Computed values

| Formula | Symmetry | System | Method | Remark | Ionization potential [eV] |
|---|---|---|---|---|---|
| (100) FeSSe surface | #31 | 6.9 Å film | DFT-PBE | doubtful | 4.5 |